Computed values

monoclinic YWN3 (Pm, no. 6), carbon atom occupying a nitrogen lattice site (site 2 of 3), site fraction 1/21 by DFT (r2SCAN) -> net magnetic moment of the simulation cell (spin only) 1 Bohr magnetons, largest single-site spin moment (m_max) 0.361 Bohr magnetons
orthorhombic MgVO3 (Cmcm, no. 63), zinc atom occupying a vanadium lattice site, doped with 8.33% zinc by DFT (r2SCAN) -> net magnetic moment of the simulation cell (spin only) 9 Bohr magnetons, largest single-site spin moment (m_max) 0.789 Bohr magnetons
triclinic H8CdCuO4Cl4 (P-1, no. 2), sulfur atom occupying a chlorine lattice site (2-fold site), site fraction 1/12 by DFT (PBEsol) -> net magnetic moment of the simulation cell (spin only) 3.997 Bohr magnetons, largest single-site spin moment (m_max) 0.685 Bohr magnetons
ZnTe (F-43m), V substituting for Zn, 6.25% V by DFT (r2SCAN) -> net magnetic moment of the simulation cell (spin only) 3 Bohr magnetons, largest single-site spin moment (m_max) 2.675 Bohr magnetons
orthorhombic Co2PtCu5 (Cmmm, no. 65), zinc atom occupying a cobalt lattice site (next to 2 Co and 10 Cu), site fraction 1/8 by DFT (r2SCAN) (remark: doubtful) -> net magnetic moment of the simulation cell (spin only) 13.94 Bohr magnetons
cubic BaZrO3 (Pm-3m), P substituting for O, 8.33% P by TASK -> net magnetic moment of the simulation cell (spin only) 0.996 Bohr magnetons, largest single-site spin moment (m_max) 0.346 Bohr magnetons
β-KP2SbSe6, neutral selenium-on-antimony antisite, 40-atom simulation cell by DFT (r2SCAN) -> net magnetic moment of the simulation cell (spin only) 1 Bohr magnetons, largest single-site spin moment (m_max) 0.235 Bohr magnetons
trigonal Ba3HfTi2O9 (P-3m1, no. 164), neutral titanium-site vacancy, 30-atom simulation cell by DFT (PBEsol) -> net magnetic moment of the simulation cell (spin only) 4 Bohr magnetons, largest single-site spin moment (m_max) 0.554 Bohr magnetons
monoclinic CoTeBr (C2/m, no. 12), neutral interstitial cobalt, 36-atom simulation cell by vdW-DF -> net magnetic moment of the simulation cell (spin only) 1.002 Bohr magnetons, largest single-site spin moment (m_max) 1.238 Bohr magnetons
ilmenite-type ZnSiO3 (R-3), Pt substituting for Zn, 25% Pt by MVS -> net magnetic moment of the simulation cell (spin only) 1.998 Bohr magnetons, largest single-site spin moment (m_max) 1.522 Bohr magnetons
rhombohedral MgGeSn2O6 (R3, no. 146), gallium atom occupying a tin lattice site (site 2 of 2), site fraction 1/8 by TASK -> net magnetic moment of the simulation cell (spin only) 1 Bohr magnetons, largest single-site spin moment (m_max) 0.386 Bohr magnetons
rhombohedral InGaF6 (R-3, no. 148), cadmium atom occupying an indium lattice site, site fraction 1/4 by GAM -> net magnetic moment of the simulation cell (spin only) 1 Bohr magnetons, largest single-site spin moment (m_max) 0.108 Bohr magnetons
cubic Ca6PtO8 (Fm-3m, no. 225), nitrogen atom occupying an oxygen lattice site (6-fold site), site fraction 1/32 by DFT (PBEsol) -> net magnetic moment of the simulation cell (spin only) 0.999 Bohr magnetons, largest single-site spin moment (m_max) 0.320 Bohr magnetons
hexagonal perovskite Ba5Nb4O15, calcium atom occupying a niobium lattice site (3-fold site), site fraction 1/4 by rMS-RPBEl -> net magnetic moment of the simulation cell (spin only) 3.002 Bohr magnetons, largest single-site spin moment (m_max) 0.832 Bohr magnetons
rhombohedral ZnIrF6 (R-3, no. 148), neutral iridium-on-zinc antisite, 32-atom simulation cell by SOGGA -> net magnetic moment of the simulation cell (spin only) 3 Bohr magnetons, largest single-site spin moment (m_max) 0.658 Bohr magnetons
FeCoSn4 (I422), neutral Sn-on-Fe antisite, 24-atom cell by DFT (PBEsol) (remark: doubtful) -> net magnetic moment of the simulation cell (spin only) 0.741 Bohr magnetons